First-principles data

- Cu2(OH)3Cl [C2/m]: r2SCAN shifted to the HSE06 gap refractive index at long wavelengths 1.82, electronic permittivity 3.31, refractive index at 589 nm 1.86, birefringence at long wavelengths 0.072, birefringence at 589 nm 0.086, Abbe number 24; vs experimental value: Cu2(OH)3Cl (atacamite, Pnma): refractive index = 1.86 (at 589 nm, single listed value), size of the birefringence = 0.047 (single crystal, at 589 nm)
- K2PaSbO6 [P4/mmm]: HSE06 computed band gap 4.00 eV
- MnRu2Ir5 [I4/mmm]: r2SCAN+SOC magnetic anisotropy constant -6.89 MJ/m³, magnetic anisotropy energy -4.8 meV per magnetic atom, spin magnetisation 0.27 T
- KAgNiCl6 [P312]: r2SCAN+U+rVV10 electron density of states mass 12 m_e, effective density of conduction states at 300 K 1.1e+21 per cm³, distance to the next conduction band of its spin 0.05 eV, hole mass 6.6 m_e, hole density of states mass 13 m_e, effective density of valence states at 300 K 1.2e+21 per cm³
- VP2O7 [Fdd2]: r2SCAN+U mean spins with what they induce (V) 1 μB
- Cs2AgHgBr5 [Cmc21]: r2SCAN+rVV10 electrons per atom (filled shells, Cs 5p) 6.0, band centre from the valence band top (filled shells, Cs 5p) -6.96 eV, electrons per atom (filled shells, Ag 4d) 9.9, band centre from the valence band top (filled shells, Ag 4d) -1.92 eV, electrons per atom (filled shells, Hg 5d) 10, band centre from the valence band top (filled shells, Hg 5d) -5.83 eV
- PtRh2Te2 [Ibam]: r²SCAN field gradient Vzz (Rh) 5.29 ×10²¹ V/m², field gradient's asymmetry (Rh) 0.29, field gradient Vzz (Te) -17.6 ×10²¹ V/m², field gradient's asymmetry (Te) 0.31
- NaBaTbBr6 [P-31c]: r2SCAN+rVV10 electron mass (in the ab plane) 2.5 m_e, electron mass (along c) 3.7 m_e
- Li2NpBr6 [P-31c]: r2SCAN+rVV10 electron mass (in the ab plane) 23 m_e
- AgAuSn2 [R3m]: r²SCAN colour CIELAB (L*) 90, colour CIELAB (a*) 1, colour CIELAB (b*) 6, colour CIELAB (C*) 6
- K3PrTb2Se6 [C2/m]: r2SCAN+rVV10 hole mass (along a) 0.52 m_e, hole mass (along b) 0.52 m_e, hole mass (normal to the ab plane) 2.8 m_e
- K8PuO6 [R-3]: r2SCAN+rVV10 elastic constant (C15) 0.0 GPa